DFT results

## MgCd4Te5 (I-4m2), -3% biaxial strain in the (001) plane
HSE06 results
theoretical band gap: 1.78 eV

## GeSe2 (Pa-3), on the lattice of PbSe2
r2SCAN results
remark: without LO-TO splitting
highest Γ-point phonon frequency: 249 cm-1

## ordered In₀.₇₅Al₀.₂₅As (P3m1), (0001)-plane biaxial strain: +0.75%
PET-OMAD-S (machine-learned potential) results
elastic strain energy: 1.078 meV per atom
average in-plane stress (σ_xx + σ_yy)/2 (tensile > 0): 0.847 GPa

## PdCuAsO (P4/nmm)
WC results
electronic density of states near the Fermi level (within about 0.2 eV): 0.534 states/eV per atom

## La₂AsTe (R-3m), (11-20)-plane biaxial strain: -0.5%
PBEsol results
remark: without LO-TO splitting
highest Γ-point phonon frequency: 177 cm-1

## Ti₄LiCu (Cmmm)
HSE06 results
theoretical band gap: 0.00 eV

## ordered Sn₀.₅Ge₀.₅S₀.₅Te₀.₅ (R3m), (0001)-plane biaxial strain: +2.4%
AM05 results
theoretical band gap: 0.15 eV

## rhombohedral BTO, -2.4% [1-100] uniaxial strain, lateral dimensions fixed
PBEsol results
elastic strain energy: 7.073 meV per atom
uniaxial tensile stress (negative in compression): -7.331 GPa

## NaCuHgHfSSe₃ (P1)
r2SCAN results
conduction-band effective mass: 0.54 mₑ

## Cs2KAuF6 (Fm-3m)
OFR2 results
remark: doubtful: a missing or small moment may come from starting with too little spin, or none
electronic density of states near the Fermi level (within about 0.2 eV): 1.034 states/eV per atom

## ScZnGaSi (Pmmm), lattice parameters set to ScZnGaAl values
mBEEF results
electronic density of states near the Fermi level (within about 0.2 eV): 0.434 states/eV per atom

## ordered Ta₁.₅Nb₀.₅Rh₂In (Amm2), (010)-plane biaxial strain: -0.8%
HSE06 results
electronic density of states near the Fermi level (within about 0.2 eV): 0.415 states/eV per atom
elastic strain energy: 1.996 meV per atom
average in-plane stress (σ_xx + σ_yy)/2 (tensile > 0): -2.438 GPa